## LaAgCu4 [F-43m, cubic]
vdW-DF3-opt1 results
energy of formation: -0.18 eV/atom

## NbRhIr2 [P4/mmm, tetragonal]
HSE06 results
energy of formation: -0.76 eV/atom

## ScPt2Cd [I-4m2, tetragonal]
r2SCAN+D3(BJ)-ATM+SOC results
energy of formation: -0.87 eV/atom

## ordered In0.4Al0.6As [R-3m, rhombohedral]
MACE-MPA-0 (machine-learned potential) results
energy of formation: -0.14 eV/atom